Simulation summary

Task: estimate the DFT (r2SCAN) result for Nd3Ir [Pnma, #62] (remark: 4f moments left out; the magnetic order is undecided).
Answer: largest local moment 0.04 Bohr magnetons, magnetic polarization J 0.04 T and absolute DOS spin polarization at EF 6 %